{"formula": "trigonal Bi2 O6 Sr1", "sg": "P-31m, No. 162", "xc": "r2SCANh", "formation energy from the elements [eV/atom]": -1.45}
{"formula": "rhombohedral Be1 O3 Pd1", "sg": "R-3c, No. 167", "xc": "r2SCAN meta-GGA", "formation energy from the elements [eV/atom]": -1.32}
{"formula": "Mg4Rh7As6", "sg": "Im-3m", "xc": "r2SCAN meta-GGA", "formation energy from the elements [eV/atom]": -0.71}
{"formula": "hexagonal Ge4 N9 W3", "sg": "P-6m2, No. 187", "xc": "r2SCAN meta-GGA", "net spin moment [μ_B/atom]": 0.00}
{"formula": "MgCdSb2", "sg": "P21/c", "case": "temperature: 600, bands: hse06, carriers: electrons, doping: 19", "xc": "strained cells' levels (r2SCAN, without spin-orbit coupling)", "deformation potential Ξ of the conduction band [eV]": 0.9}
{"formula": "α-Mg2C3", "xc": "the Bethe-Salpeter equation (on r2SCAN's bands)", "E_b^BSE (lowest singlet exciton) [eV]": 0.638, "ΔE_ST [meV]": 220.8, "lowest bright exciton oscillator strength for optimally polarised light [per nm³]": 13.4, "total oscillator strength density of the lowest-lying bright exciton [per nm³]": 4.48, "energy difference ΔE between the first non-dark singlet state and the lowest singlet state [meV]": 11, "energy offset ΔE of the lowest optically bright exciton from the lowest singlet state [meV]": 280}
{"formula": "orthorhombic Pd1 Rh1 W1", "sg": "Imm2, No. 44", "xc": "r2SCAN meta-GGA", "K_0 [GPa]": 281}
{"formula": "tetragonal Sc4 Se3 Si1 (100)", "sg": "I4/mmm, No. 139", "xc": "DFT (PBEsol)", "surface formation energy [J/m^2]": 0.65}